DFT results

| Formula | Space group | System | Functional | Remark | Result |
|---|---|---|---|---|---|
| Zr-substituted wurtzite Al$_{0.75}$Sc$_{0.25}$N (cation-site fraction 6.25%) with compensating cation vacancies (cation-site fraction 2.08%) | - | (0001) film, in-plane biaxial strain +3%, a single quasi-random Al$_{32}$Sc$_{12}$Zr$_3$N$_{48}$ configuration | LDA | not checked against measurements | longitudinal sound speed along c at open circuit 7.58 km/s |
| short-circuited Pt(001)/PbTiO$_3$(001)/Pt(001) capacitor with a tetragonal P4mm film | - | 9 cation planes thick, ending in PbO, fcc Pt strained to fit the film, abrupt single-domain model, at the interface that the polarization points toward | r2SCAN+rVV10 | not checked against measurements | distance from the film's outermost cations to the electrode's first plane 2.69 Å; buckling of the electrode's first plane 0.05 Å; Bader charge of the nearer half of the electrode -2.04 e/nm²; mean Bader charge of the film's outermost O -1.16 e; greatest height of the film's O beyond its outermost cations -0.45 Å |
| ($\bar{1}$11)-oriented monoclinic HfO$_2$ after surface hydroxylation (2.3 × 10¹⁴ terminal and 2.3 × 10¹⁴ bridging OH groups/cm²) | - | surface O atom (bonded to Hf, and to Hf of the adsorbate; level with the adsorbate-free surface's top heavy atom) beside the adsorbed product of the step O-H* + O-Hf(NEtMe)3* → (O)2Hf(NEtMe)2* + HNEtMe (earlier: Hf(NEtMe)4 binds at O-H and loses NEtMe as HNEtMe), at a coverage of 0.76/nm² | HSE06 ΔSCF on r2SCAN+rVV10 geometries | its lab check passed, but had no case like this; the product may have lower forms | core-level O 1s binding energy (from the vacuum level of the adsorbate-free surface, calibrated to one measured line) 534.56 eV; core-level O 1s binding-energy shift (relative to the substrate's own line) -0.63 eV |
| β-Ga$_2$O$_3$ | - | C dopant on an O site (C$_\text{O}$), on O bonded to 3 Ga at 1.91 Å on average, magnetization 0 μB per cell at charge +2 and 1 μB per cell at charge +1, not the lowest-energy form at charge +1 | r2SCAN + one-dimensional multiphonon theory with HSE06 coupling | one charge is never the lowest (negative U); the host also self-traps holes; the repulsion is overstated; such values missed their lab check badly, and real capture can be far faster | direct multiphonon capture cross-section at 300 K (hole capture at charge +1) 6.5e-21 cm² |
| elementary step CHNC* + * → CH* + CN* on Ru(0001) | - | - | RPBE//rev-vdW-DF2 | - | activation barrier from the adsorbed reactant 0.51 eV |
| SiCl$_3$ adsorbed on the Mo (321) facet | - | - | rev-vdW-DF2 | some starts fell apart, so it may be short-lived | shortest bond from adsorbate Cl to surface Mo 2.55 Å; longest Cl-Si bond length within the adsorbate 2.48 Å |
| AgTe$_3$ | Im$\bar{3}$m, cubic | r²SCAN geometry | LAK + Boltzmann transport with a constant mean free path | not checked against measurements; without dispersion, so weakly bound layers or chains may lie too far apart; the lattice has imaginary phonons at 295 K in one or more functionals | transverse orbital magnetoresistance Δρ/ρ (averaged over three axes, with field times mean free path at 100 T nm) 4.0 %; transverse orbital magnetoresistance Δρ/ρ (averaged over three axes, with field times mean free path at 1000 T nm) 64 %; longitudinal orbital magnetoresistance Δρ/ρ (averaged over three axes, with field times mean free path at 100 T nm) 1.4 %; longitudinal orbital magnetoresistance Δρ/ρ (averaged over three axes, with field times mean free path at 1000 T nm) 14 % |
| dipolar dissociation (DD) channel e⁻ + Sb(OH)$_3$ → [OH]⁻ + [Sb(OH)$_2$]⁺ + e⁻ (gas phase) | - | - | ωB97M-V//ωB97X-D3(BJ) | not checked against measurements | thermochemical threshold energy at 0 K 9.52 eV |
| gaseous CoCl2(SMe2) | - | name: dichloro(dimethyl sulfide)cobalt | binary-encounter-Bethe (BEB) theory on Hartree-Fock orbitals with an ωB97M-V threshold | not checked against measurements; Hartree-Fock's electronic state may differ from DFT's | total electron-impact ionization cross section at 70 eV 17.7 Å²; total electron-impact ionization cross section at 100 eV 17.2 Å²; total electron-impact ionization cross section at 200 eV 13.8 Å²; total electron-impact ionization cross section at 500 eV 8.24 Å²; total electron-impact ionization cross section at 1000 eV 5.05 Å² |
| rock salt GaN with Zn on 4.17% of the cation sites and Ta on 2.08% of the cation sites | - | stress-free, one quasi-random Ga45Zn2TaN48 cell | r2SCAN+rVV10 | - | volume per cation site 18.82 Å³ |
| bare Cu(111) | - | reaction Ru(EtCp)2 → C14H17Ru* + H* (by C-H scission; Ru(EtCp)2 = bis(ethylcyclopentadienyl)ruthenium) at a full inhibitor layer of CF3COOH (bound by CF3COOH → C2O2F3* + ½ H2; 6.1 per nm²), less one molecule per cell,, 1.48 nm² cell, gas at 10 Pa | transition-state theory on rev-vdW-DF2//r2SCAN+rVV10 | not checked against measurements; with estimated vibrations | log10 of the reverse rate constant in s⁻¹ (250 °C) 12.1; log10 of the reaction probability per collision (250 °C) -10.4 |
| bare Pt(111) surface | - | reaction Hf(MeCp)2Me2 → C14H19Hf* + H* (by C-H scission; Hf(MeCp)2Me2 = dimethylbis(methylcyclopentadienyl)hafnium), 1.07 nm² periodic slab, gas held at 10 Pa | transition-state theory on optB88-vdW//r2SCAN+rVV10 | r2SCAN+rVV10 missed its lab check on sticking probabilities; a lower path may exist; a lower, reacted state exists; its electronic state is in doubt; with estimated vibrations | log10 of the rate constant of the reaction from the adsorbed state in s⁻¹ (250 °C) 8.7 |
| single Cu impurity atom in glassy SiOₓ with x = 1.5 | - | q = 0, ensemble mean over amorphous models, lowest-energy site in each | PBEsol on r2SCAN geometries | not checked against measurements; the glass is a bond-switching model; the glass settled further in some cells | solution energy (against bulk Cu) 2.46 eV; solution energy (against a free Cu atom) -1.61 eV |
| amorphous InGaZnO$_4$ with a low mass density of 4.75 g cm⁻³ | - | Zn atom (neighbours O at 1.89, 1.92, 1.99 and 2.14 Å; nearest metal Zn at 2.73 Å; 2.5 Å from the defect) at an O vacancy holding two H (charge +1; as two H on metals; the missing O was bonded to 1 In and 3 Zn; nearest metals Zn at 1.8 Å, In at 2.0 Å, Zn at 2.1 Å, Zn at 3.0 Å and Zn at 3.1 Å) | r2SCAN | a learned potential made the glass; the structure isn't a minimum in HSE06; this form is never the stable one in HSE06 | net s spin on the atom (in its PAW sphere) -0.002 electrons; net p spin on the atom (in its PAW sphere) -0.003 electrons; net d spin on the atom (in its PAW sphere) 0.005 electrons |
| interstitial H in amorphous In-Ga-Zn oxide (In:Ga:Zn = 5:1:6) | - | mean over 6 sites with 2 Zn around the site, Fermi level at the conduction band minimum, against ½H2 | HSE06 | a learned potential made the glass; not checked against measurements | formation energy (charge -1, counting only the hydride at -1) 1.09 eV |
| beta-Si3N4 | P63/m | Sn on Si's site, charge -2, atom: Sn with 4 N at 2.12 to 2.58 Å, part of the defect | r2SCAN ΔSCF | such values missed their lab check, which had only other elements | core-level Sn 3d binding-energy shift (relative to Sn on Si's site at charge 0) -2.48 eV; initial-state part of the Sn 3d shift (relative to Sn on Si's site at charge 0) -2.31 eV; final-state (screening) part of the Sn 3d shift (relative to Sn on Si's site at charge 0) -0.17 eV |
| pristine Co(0001) | - | ordered monolayer of the carboxylic acid C5H10O2 (R-COOH → RCOO* + ½ H2, R = butyl), molecular coverage 5.44 nm⁻², 2 per periodic cell | optB88-vdW on rev-vdW-DF2 geometries | this kind of calculation missed its lab check; such changes were mostly too negative; noisy by about 0.05 eV | change in work function on coating -1.52 eV |
| Si on an Al site at the Σ7 (321)[$\bar{1}$11] symmetric tilt grain boundary of CsCl-structured RuAl | - | on an Al site at a distance of 2.2 Å from the grain boundary plane, 1 solute atom per 1.00 nm² of boundary | r2SCAN | not checked against measurements | segregation energy from a substitutional site in bulk RuAl (negative if bound) -0.03 eV |
| gaseous MoO2Cl(NEtMe) | - | name: chloro(ethylmethylamido)dioxomolybdenum | PBE0-D3(BJ)//ωB97X-D3(BJ) | not checked against measurements; the ion is at best metastable | adiabatic ionization energy 8.81 eV |
| CH$_2$CHCH* → CHCHCH* + H* on Al/Ni-terminated NiAl(110) | - | - | optB88-vdW//rev-vdW-DF2 | not checked against measurements | reaction energy (each species adsorbed separately) 0.07 eV |
| surface reaction Ta(CH$_3$)$_3$* → Ta(CH$_3$)$_2$* + CH$_3$* on the N termination of ε-phase TaN(10$\bar{1}$1) | - | - | RPBE//rev-vdW-DF2 | this method puts whole depositions too far uphill | reaction energy (each species adsorbed separately) -0.53 eV |
| freestanding (100)-oriented rutile TiO$_2$ (P42/mnm) film 6 cation layers thick | - | (2×2) cell, peroxide-type oxygen coverage of 2 added O per 54 Å² on each side | r2SCAN+rVV10 | the same calculation in HSE06 missed its lab check; the k-mesh can miss a band edge | ionisation energy (from the bulk band edge, mean of both faces) 7.74 eV |
| cubic BAs | F-43m | C on As's site, charge -1, no free-carrier scattering, 1e20 defects/cm³ | HSE06 (partly with r2SCAN force constants) + T-matrix and Boltzmann transport | the same calculation in r2SCAN missed its lab check on dopants that give free carriers; from a small supercell, whose images affect the defect strongly | mean phonon-defect scattering rate (1.5 THz) 0.14 ns⁻¹; mean phonon-defect scattering rate (2 THz) 0.42 ns⁻¹; mean phonon-defect scattering rate (3 THz) 2.0 ns⁻¹; mean phonon-defect scattering rate (4 THz) 8.1 ns⁻¹; mean phonon-defect scattering rate (6 THz) 46 ns⁻¹; mean phonon-defect scattering rate (8 THz) 71 ns⁻¹ |
| (101) surface of α-cristobalite SiO$_2$ with a single-silanol density of 4.9 nm⁻² | - | etch step (*CH2)2(*O)SiF + HF(g) → (*CH2)2SiF2 + *OH (HF breaking the Si-O back bond; CH2 in place of two of the site's O neighbours), simulation cell of 1.63 nm² | HSE06-D3(BJ)//r2SCAN+rVV10 with a CCSD(T) cluster correction | not checked against measurements | adsorption energy before reaction (negative if bound) -0.61 eV; reaction energy (from the separated reactants to the product) -0.05 eV |